When an O atom (bonded to 1 In and 2 Zn; 3.01 Å from the defect) at an O vacancy (charge 0; the missing O was bonded to 1 Ga and 2 Zn; nearest metals Zn at 1.5 Å, Ga at 1.7 Å, Zn at 1.9 Å, Zn at 3.2 Å and Zn at 3.5 Å) in melt-quenched amorphous InGaZnO4 (quench rate 3 K/ps) is calculated with LAK on r2SCAN geometries (remark: such values missed their lab check; a learned potential made the glass), the quadrupole coupling C_Q of ¹⁷O is -2.70 MHz.
When an O atom (bonded to 1 In and 2 Ga at 1.80 to 2.15 Å) in amorphous In-Ga-Zn oxide (In:Ga:Zn = 2:2:1) (defect-free, quenched sample 5) is calculated with r2SCAN with semicore states (remark: such values missed their lab check; a learned potential made the glass), the quadrupole coupling C_Q of ¹⁷O is 5.20 MHz.
We ran HSE06 on r2SCAN geometries on an O atom (bonded to 2 In and 2 Ga; 3.90 Å from the defect) at an O vacancy holding one H (charge +1; as H on metal; the missing O was bonded to 3 In; nearest metals In at 2.0 Å, In at 2.2 Å, In at 2.5 Å, Ga at 3.4 Å and In at 3.4 Å) in a-In-Ga-O (cation ratio In:Ga = 1:1) (remark: such values missed their lab check; a learned potential made the glass) and found that its quadrupole coupling C_Q of ¹⁷O is -3.04 MHz.
We ran r2SCAN meta-GGA on an O atom (bonded to 1 In and 3 Zn at 1.99 to 2.07 Å) in amorphous In-Ga-Zn oxide (In:Ga:Zn = 3:1:2) (defect-free, quenched sample 3) (remark: such values missed their lab check; a learned potential made the glass) and found that its quadrupole coupling C_Q of ¹⁷O is -1.64 MHz and its field-gradient asymmetry η is 0.62.
When an O atom (bonded to 1 In and 2 Ga at 1.83 to 2.27 Å) in a-InGaZnO (In:Ga:Zn = 1:4:1) (defect-free quenched configuration #1) is calculated with r2SCAN with semicore states (remark: such values missed their lab check; a learned potential made the glass), the quadrupole coupling C_Q of ¹⁷O is 5.13 MHz.
We ran r2SCAN with semicore states on an O atom (bonded to 4 Zn at 1.91 to 2.18 Å) in amorphous In-Zn oxide (In:Zn = 1:3) (defect-free, quenched sample 3) (remark: such values missed their lab check; a learned potential made the glass) and found that its quadrupole coupling C_Q of ¹⁷O is 2.69 MHz.
When an O atom (bonded to 1 In and 2 Zn; 1.58 Å from the defect) at interstitial H (charge -1; as a hydroxyl; nearest metals Zn at 2.4 Å, Zn at 2.4 Å, Zn at 2.5 Å, In at 2.7 Å and In at 3.0 Å) in a-In-Zn-O (cation ratio In:Zn = 1:1) is calculated with r2SCAN meta-GGA (remark: such values missed their lab check; a learned potential made the glass; it may ionize in a larger cell; metals trap two of the electrons, and in HSE06 such forms are almost never as stable as charge +1), the quadrupole coupling C_Q of ¹⁷O is 3.75 MHz and the field-gradient asymmetry η is 0.18.
When an O atom (neighbours Ga at 1.86 Å (which has 4 O), Zn at 2.01 Å (3 O), Zn at 2.05 Å (4 O), Zn at 2.15 Å (4 O); 2.57 Å from the defect) at an O vacancy holding one H (charge -1; as H on metal; the missing O was bonded to 1 Ga and 3 Zn; nearest metals Zn at 1.5 Å, Zn at 1.6 Å, Zn at 1.8 Å, Zn at 2.0 Å and Zn at 3.3 Å) in amorphous Ga-Zn oxide (Ga:Zn = 1:2) is calculated with HSE06 on r2SCAN geometries (remark: such values missed their lab check; a learned potential made the glass; metals trap two of the electrons, and in HSE06 such forms are almost never as stable as charge +1), the quadrupole coupling C_Q of ¹⁷O is -2.65 MHz and the field-gradient asymmetry η is 0.23.
When an O atom (bonded to 1 In, 1 Ga and 1 Zn; 3.50 Å from the defect) at interstitial H (charge -1; as a hydroxyl; nearest metals Zn at 2.5 Å, In at 2.7 Å, Ga at 2.8 Å, In at 2.8 Å and In at 3.0 Å) in amorphous In-Ga-Zn oxide (In:Ga:Zn = 1:3:2) is calculated with HSE06 on r2SCAN geometries (remark: such values missed their lab check; a learned potential made the glass; metals trap two of the electrons, and in HSE06 such forms are almost never as stable as charge +1; includes a lasting rearrangement of the glass), the quadrupole coupling C_Q of ¹⁷O is 5.07 MHz.
We ran r2SCAN meta-GGA on an O atom (bonded to 1 In, 1 Ga and 2 Zn; 3.83 Å from the defect) at interstitial H (charge +1; as a hydroxyl; nearest metals Zn at 2.4 Å, In at 2.5 Å, Zn at 2.5 Å, In at 2.6 Å and In at 2.6 Å) in a-InGaZnO (In:Ga:Zn = 4:2:3) (remark: such values missed their lab check; a learned potential made the glass; the sign means little, as η is near 1) and found that its quadrupole coupling C_Q of ¹⁷O is -2.13 MHz and its field-gradient asymmetry η is 0.94.
We ran LAK on r2SCAN geometries on an O atom (bonded to 3 Ga; 3.26 Å from the defect) at interstitial H (charge -1; as H on metal; nearest metals Zn at 1.6 Å, In at 2.2 Å, Ga at 2.2 Å, Ga at 3.3 Å and Zn at 3.6 Å) in a-InGaZnO (In:Ga:Zn = 1:2:1) (remark: such values missed their lab check; a learned potential made the glass; usually not the lowest form at this charge; includes a lasting rearrangement of the glass) and found that its quadrupole coupling C_Q of ¹⁷O is 4.00 MHz.
When an O atom (bonded to 1 Ga and 2 Zn at 1.79 to 1.95 Å) in a-InGaZnO (In:Ga:Zn = 1:3:6) (defect-free quenched configuration #1) is calculated with HSE06 on r2SCAN geometries (remark: such values missed their lab check; a learned potential made the glass), the quadrupole coupling C_Q of ¹⁷O is 5.53 MHz.
We ran r2SCAN meta-GGA on an O atom (bonded to 3 In; 3.13 Å from the defect) at an O vacancy holding one H (charge +1; as H on metal; the missing O was bonded to 3 In and 1 Ga; nearest metals Ga at 1.7 Å, In at 2.3 Å, In at 2.6 Å, In at 2.7 Å and In at 3.3 Å) in amorphous In-Ga-Zn oxide (In:Ga:Zn = 3:1:1) (remark: such values missed their lab check; a learned potential made the glass) and found that its quadrupole coupling C_Q of ¹⁷O is 4.67 MHz and its field-gradient asymmetry η is 0.28.
We ran LAK on r2SCAN geometries on an O atom (bonded to 3 In and 1 Zn; 2.99 Å from the defect) at interstitial H (charge -1; as a hydroxyl; nearest metals Zn at 2.5 Å, Zn at 2.6 Å, In at 2.7 Å, In at 2.9 Å and Zn at 2.9 Å) in amorphous In-Ga-Zn oxide (In:Ga:Zn = 2:1:3) (remark: such values missed their lab check; a learned potential made the glass; it may ionize in a larger cell; metals trap two of the electrons, and in HSE06 such forms are almost never as stable as charge +1) and found that its quadrupole coupling C_Q of ¹⁷O is -2.28 MHz.
When an O atom (bonded to 3 In and 1 Zn; 2.98 Å from the defect) at an O vacancy holding two H (charge 0; as two H on metals; the missing O was bonded to 3 In and 1 Zn; nearest metals In at 2.0 Å, In at 2.5 Å, Zn at 2.5 Å, In at 2.7 Å and In at 2.8 Å) in a-InGaZnO (In:Ga:Zn = 5:1:3) is calculated with HSE06 on r2SCAN geometries (remark: such values missed their lab check; a learned potential made the glass; includes a lasting rearrangement of the glass), the quadrupole coupling C_Q of ¹⁷O is 1.89 MHz.
We ran HSE06 on r2SCAN geometries on an O atom (bonded to 2 Ga at 1.77 to 1.80 Å) in Ga2O3 in the amorphous phase (defect-free quenched configuration #1) (remark: such values missed their lab check; a learned potential made the glass) and found that its quadrupole coupling C_Q of ¹⁷O is -7.59 MHz.